Ag2MnI4 (space group P-42m) / r2SCAN+D3(BJ) / cell length a 6.510 Å / lattice constant c 5.968 Å
LuInSe2 (space group Cm) / HSE06 / cell length a 7.020 Å / lattice parameter b 4.054 Å / lattice constant c 8.205 Å / ρ<sub>calc</sub> 6.645 g/cm3 / average nearest-neighbor distance ⟨d<sub>NN</sub>⟩ 2.936 Å / average bond length from Se to its 3 closest atoms 2.827 Å
Fe<sub>3</sub>Ga (space group Cmcm) / PBEsol / cell length a 5.123 Å / lattice parameter b 8.871 Å / lattice constant c 4.140 Å / ρ<sub>calc</sub> 8.377 g/cm3 / average nearest-neighbor distance ⟨d<sub>NN</sub>⟩ 2.485 Å / average bond length from Ga to its 12 closest atoms 2.570 Å
Ir<sub>4</sub>La<sub>3</sub>P<sub>4</sub> (space group Immm), platinum replacing iridium (4-fold site), site fraction 1/12 / r2SCAN / cell length a 4.113 Å / lattice parameter b 4.116 Å / lattice constant c 24.42 Å / avg. dopant–NN distance (4 neighbors) 2.554 Å / relative change in volume per atom 0.385 %